Si dangling bond (backed by three O) with P in place of the Si near the interface of nitrided SiO2 on Si(001), 5.9 Å into the a-SiO₂ from interface 1 by HSE06 (remark: one site in one model; shallow levels aren't counted) → stable defect charge state q from VBM to CBM of Si 0.00 e
Si dangling bond (backed by two Si and one O) with added F near the interface of HfO2/nitrided SiO2 on Si(001), 0.4 Å above the lower Si(001)/SiO₂ interface, in the Si, interface 4 by HISS (remark: one site in one model; shallow levels aren't counted; a lower structure may be missing) → stable defect charge state q from VBM to CBM of Si 0.00 e
a regular Si-Si bond near the interface of Si4O5N2 on Si(001), 1.0 Å into the Si from interface 1 by r2SCAN (remark: one site in one model; shallow levels aren't counted) → stable defect charge state q from VBM to CBM of Si 0.00 e